Co4AgAl5 (P4/mmm), Cu substituting for Ag, 1 in 4
functional: DFT (PBEsol)
electronic density of states near the Fermi level (within about 0.4 eV): 0.469 states/eV per atom
electron spin polarization in an energy window around E_F: 3.61 %
maximum atom-resolved spin moment: 0.145 μ_B

NiIrY₂ (P2₁/m), (100) facet, film 15.6 angstroms in thickness
functional: r2SCAN meta-GGA
workfunction: 2.8 eV

Pt₂TiScCa (I-4m2), (100) facet, film 13.1 angstroms in thickness
functional: rev-vdW-DF2
electronic density of states near the Fermi level (within about 0.2 eV): 1.041 states/eV per atom

Au2CuSn3 (P6322), (11-20) surface, 7.4 Å film
functional: DFT (PBEsol)
remark: doubtful
electronic density of states near the Fermi level (within about 0.2 eV): 0.547 states/eV per atom